Simulation summary

| Formula | Symmetry | Case | Theory | Remark | Isotropic ¹¹⁹Sn hyperfine coupling a [MHz] | Axial ¹¹⁹Sn hyperfine coupling b (A∥ = a + 2b) [MHz] |
|---|---|---|---|---|---|---|
| rutile SnO2 | P42/mnm | Al on Sn's site next to F on O's site, charge +1, spin 1/2, about Cs symmetry, nucleus: Sn with 6 O at 2.03 to 2.24 Å, 2.24 Å from the atom with the most spin | r²SCAN on HSE06 geometries | the isotropic part lacks core polarization | 104 | 5.51 |